GaCrSbO₆ [P4₂nm, tetragonal]; HSE06 hybrid DFT; κ-weighted median phonon MFP (HSE06, BTE, 300 K) 43.4 nm; relative contribution of four-phonon processes to the scattering of heat-carrying modes at 300 K, from the Boltzmann transport equation with HSE06 2.9 %
LuMoO₄ [C2/c, monoclinic]; HSE06 hybrid DFT; κ-weighted median phonon MFP (HSE06, BTE, 300 K) 32.2 nm; relative contribution of four-phonon processes to the scattering of heat-carrying modes at 300 K, from the Boltzmann transport equation with HSE06 5.0 %
AlVO3 [R-3]; HSE06 hybrid DFT; κ-weighted median phonon MFP (HSE06, BTE, 300 K) 50.0 nm; relative contribution of four-phonon processes to the scattering of heat-carrying modes at 300 K, from the Boltzmann transport equation with HSE06 2.7 %
spinel MnFe₂O₄ [Fd3̄m, cubic]; HSE06 hybrid DFT; κ-weighted median phonon MFP (HSE06, BTE, 300 K) 101.1 nm; relative contribution of four-phonon processes to the scattering of heat-carrying modes at 300 K, from the Boltzmann transport equation with HSE06 5.4 %
CaFe₃O₅ [Cmcm, orthorhombic]; HSE06 hybrid DFT; κ-weighted median phonon MFP (HSE06, BTE, 300 K) 16.9 nm; relative contribution of four-phonon processes to the scattering of heat-carrying modes at 300 K, from the Boltzmann transport equation with HSE06 9.9 %
MnSb₂O₆ [P321, trigonal]; HSE06 hybrid DFT; κ-weighted median phonon MFP (HSE06, BTE, 300 K) 80.1 nm; relative contribution of four-phonon processes to the scattering of heat-carrying modes at 300 K, from the Boltzmann transport equation with HSE06 3.5 %
V₂O₃F₃ [P1, triclinic]; HSE06 hybrid DFT; κ-weighted median phonon MFP (HSE06, BTE, 300 K) 5.9 nm; relative contribution of four-phonon processes to the scattering of heat-carrying modes at 300 K, from the Boltzmann transport equation with HSE06 19.6 %
CaTiF₅ [C2/c, monoclinic]; HSE06 hybrid DFT; κ-weighted median phonon MFP (HSE06, BTE, 300 K) 6.5 nm; relative contribution of four-phonon processes to the scattering of heat-carrying modes at 300 K, from the Boltzmann transport equation with HSE06 29.2 %
Ca₂Ru₃O₈ [C2/m, monoclinic]; HSE06 hybrid DFT; κ-weighted median phonon MFP (HSE06, BTE, 300 K) 42.6 nm; relative contribution of four-phonon processes to the scattering of heat-carrying modes at 300 K, from the Boltzmann transport equation with HSE06 2.9 %
CrVO₄-III; HSE06 hybrid DFT; κ-weighted median phonon MFP (HSE06, BTE, 300 K) 74.8 nm; relative contribution of four-phonon processes to the scattering of heat-carrying modes at 300 K, from the Boltzmann transport equation with HSE06 3.0 %
La₄AuTe₃ [Cmmm, orthorhombic]; HSE06 hybrid DFT; κ-weighted median phonon MFP (HSE06, BTE, 300 K) 29.3 nm; relative contribution of four-phonon processes to the scattering of heat-carrying modes at 300 K, from the Boltzmann transport equation with HSE06 14.3 %
CrP₂O₇ [P2₁, monoclinic]; HSE06 hybrid DFT; κ-weighted median phonon MFP (HSE06, BTE, 300 K) 16.2 nm; relative contribution of four-phonon processes to the scattering of heat-carrying modes at 300 K, from the Boltzmann transport equation with HSE06 20.6 %
Y₂NS [R3̄m, rhombohedral]; HSE06 hybrid DFT; κ-weighted median phonon MFP (HSE06, BTE, 300 K) 63.8 nm; relative contribution of four-phonon processes to the scattering of heat-carrying modes at 300 K, from the Boltzmann transport equation with HSE06 9.3 %
CaVSi₂O₆ [C2/c, monoclinic]; HSE06 hybrid DFT; κ-weighted median phonon MFP (HSE06, BTE, 300 K) 18.2 nm; relative contribution of four-phonon processes to the scattering of heat-carrying modes at 300 K, from the Boltzmann transport equation with HSE06 12.2 %
Mg2InN [P63/mmc]; HSE06 hybrid DFT; κ-weighted median phonon MFP (HSE06, BTE, 300 K) 11.9 nm; relative contribution of four-phonon processes to the scattering of heat-carrying modes at 300 K, from the Boltzmann transport equation with HSE06 11.1 %
Lu2GeTe [R-3m]; HSE06 hybrid DFT; κ-weighted median phonon MFP (HSE06, BTE, 300 K) 35.7 nm; relative contribution of four-phonon processes to the scattering of heat-carrying modes at 300 K, from the Boltzmann transport equation with HSE06 14.0 %
PdCrF₆ [P1̄, triclinic]; HSE06 hybrid DFT; κ-weighted median phonon MFP (HSE06, BTE, 300 K) 28.0 nm; relative contribution of four-phonon processes to the scattering of heat-carrying modes at 300 K, from the Boltzmann transport equation with HSE06 6.5 %; increase in lattice thermal conductivity on isotopic purification at 300 K (HSE06) 0.36 %
ordered Mg₀.₂Hg₀.₈Te [I4̄m2, tetragonal]; HSE06 hybrid DFT; κ-weighted median phonon MFP (HSE06, BTE, 300 K) 47.5 nm; relative contribution of four-phonon processes to the scattering of heat-carrying modes at 300 K, from the Boltzmann transport equation with HSE06 37.4 %
MgMn₂(PO₄)₂F₂ [P1̄, triclinic]; HSE06 hybrid DFT; κ-weighted median phonon MFP (HSE06, BTE, 300 K) 11.4 nm; relative contribution of four-phonon processes to the scattering of heat-carrying modes at 300 K, from the Boltzmann transport equation with HSE06 13.7 %
CaNiSi2O6 [C2/c]; HSE06 hybrid DFT; κ-weighted median phonon MFP (HSE06, BTE, 300 K) 24.8 nm; relative contribution of four-phonon processes to the scattering of heat-carrying modes at 300 K, from the Boltzmann transport equation with HSE06 7.0 %
Y2SnSe [I41/amd]; HSE06 hybrid DFT; κ-weighted median phonon MFP (HSE06, BTE, 300 K) 35.8 nm; relative contribution of four-phonon processes to the scattering of heat-carrying modes at 300 K, from the Boltzmann transport equation with HSE06 14.6 %; increase in lattice thermal conductivity on isotopic purification at 300 K (HSE06) 3.3 %
Ba2SrY2Cu2PtO10 [C2/m]; HSE06 hybrid DFT; κ-weighted median phonon MFP (HSE06, BTE, 300 K) 17.6 nm; relative contribution of four-phonon processes to the scattering of heat-carrying modes at 300 K, from the Boltzmann transport equation with HSE06 8.6 %
CuCrTeO₆ [P4₂nm, tetragonal]; HSE06 hybrid DFT; κ-weighted median phonon MFP (HSE06, BTE, 300 K) 88.5 nm; relative contribution of four-phonon processes to the scattering of heat-carrying modes at 300 K, from the Boltzmann transport equation with HSE06 4.9 %
Ba2NiWO6 [Fm-3m]; HSE06 hybrid DFT; κ-weighted median phonon MFP (HSE06, BTE, 300 K) 22.3 nm; relative contribution of four-phonon processes to the scattering of heat-carrying modes at 300 K, from the Boltzmann transport equation with HSE06 7.5 %